{"compound": "third transition state in the aqueous oxidation of the Ge-Si bond of Ge(SiH3)3-SiH3 (a cluster model of SiGe) by H2O2 with NH3", "system": "3 further explicit waters, etchant at 1 mol/L, its parts already together, multistep oxidation; at this point: Ge-O forms and O-O breaks", "method": "B3LYP-D4/C-PCM", "length of the Ge–Si bond to the leaving group [Å]": 5.271, "absolute value of the imaginary frequency [1/cm]": 336, "length of the partially formed Ge-O bond [Å]": 2.894, "angle θ between the incipient bond and the bond to the leaving group (LG) [°]": 14}